Computed values

Si(111), with one CH3 on each top Si atom, recoil ejection of CH3 from the surface, kick along the outward normal to the group CH3 as a whole, which has 1 C-Si bond to the surface and whose C lies 0.40 Å below the highest atom, 1.15 nm² cell at 0 K / r2SCAN meta-GGA (remark: on a coarse k-mesh that may miss the band edges) / calculated band gap of the slab (before the kick) 1.42 eV